First-principles data

Calculations on In2SbSe (No. 123) with MACE-MPA-0 (machine-learned potential) yield an average volume per atom of 27.2 Å³/atom.
With DFT-r2SCAN, we obtain for the (110) face of RuHfSb (No. 216) (13.2 Å film) a mean nearest-neighbour distance of 2.634 Å, a z_max − z_min of the slab's atomic positions of 11.17 Å and a shortest interatomic distance of 2.520 Å.
With DFT-HSE06, we obtain for the (100) face of PtCuCaGe2 (No. 119) (4.2 Å film) (remark: doubtful: it includes the strain energy of another functional's geometry) an E_surf of 0.88 J m-2.
With DFT-HSE06, we obtain for the (010) surface of CaO2 (Pna21) (7.2 Å film) an ionization potential of 5.15 eV.